compound & symmetry & functional & remark & energy of mixing from SnGeSi4 and GeCSi4 in the C2221 structure [meV/atom] \\
\hline
monoclinic SnGe$_{2}$CSi$_{8}$ & C2 & PBE & doubtful: it includes the strain energy of another functional's geometry & 88.90 \\